Simulation summary

compound & symmetry & case & theory & remark & result \\
\hline
monoclinic Au$_2$Pd$_3$Sn$_2$ & C2/m & (100) face, 9.0 Å slab & hybrid DFT (HSE06) & - & calculated E$_{gap}$ 0.00 eV \\
Bi4S5Se & C2/m & (010) surface, 8.1 Å film & SCAN & - & ionization potential 5.55 eV \\
orthorhombic In$_4$Te$_3$S & Fmm2 & - & PET-MAD-S 1.6 (machine-learned potential) & - & ΔE$_f$ -0.43 eV atom⁻¹ \\
monoclinic RuNi$_3$SiGe & Pm & - & DFT (r2SCAN) & - & average distance from Ge to its 9 nearest neighbors 2.437 angstrom; average distance from Si to its 9 nearest neighbors 2.384 angstrom \\
InSeO3F & P-1 & (001) surface, 13.0 Å film & hybrid DFT (HSE06) & - & calculated E$_g$ (direct) 5.193 eV \\
trigonal InGaNAs & P3m1 & - & SevenNet-0 (machine-learned potential) & - & elastic stiffness constant C$_{44}$ 20.38 GPa; Poisson's ratio from the Hill-averaged bulk and shear moduli 0.339; empirically estimated Vickers hardness 3.546 GPa; longitudinal wave speed c$_L$ in a polycrystal 4.116 km/s; polycrystalline transverse sound velocity 2.032 km/s; Θ$_D$ (elastic) 250.4 K \\
YIr3 & C2/m & (100) surface, 4.3 Å film & r2SCAN+rVV10 & - & DOS near E$_F$ (about ±0.2 eV) 1.034 states/eV per atom \\
monoclinic HfZrVS$_6$ & Cm & free-standing 2D crystal, 1L nanosheet & HSE06+D3(BJ) & - & maximum spin magnetic moment on a single atom 1.071 μB \\
Al5NP4 & I-4 & neutral Al vacancy (next to 4 P), 30-atom cell, from the pure elements & LAK & doubtful: it includes the strain energy of another functional's geometry & energy of formation 5.15 eV \\
tetragonal Sc$_5$SiTe$_4$ & I4/m & - & DFT (LDA) & - & DOS near E$_F$ (about ±0.2 eV) 0.619 states/eV per atom \\
Zr3Se4 & - & (001) film, about 12 Å thick & DFT (r2SCAN) & - & DOS near E$_F$ (about ±0.2 eV) 0.313 states/eV per atom \\
tetragonal ThRh$_2$B$_2$C & I4/mmm & - & MACE-MPA-0 (machine-learned potential) & - & Voigt–Reuss–Hill shear modulus 66.23 GPa; Hill Young's modulus E$_H$ 178.3 GPa; elastic stiffness constant C$_{11}$ 285.4 GPa; elastic stiffness constant C$_{12}$ 184.0 GPa; elastic stiffness constant C$_{13}$ 120.8 GPa; elastic stiffness constant C$_{33}$ 318.6 GPa \\